crystal  theory  remark  enthalpy of the singlet transition state for step 1 of 2 relative to the separated reactants at 298 K [kJ mol⁻¹]
the gas-phase protolysis Ru(C2H5)Cp(CO)2 + CH3OH → Ru(CH3O)Cp(CO)2 + C2H6  PBE0-D3(BJ)//ωB97X-D3(BJ)  the same calculation in ωB97M-V missed its lab check on activation energies; part of the path wasn't followed, so the barrier may be higher  143.0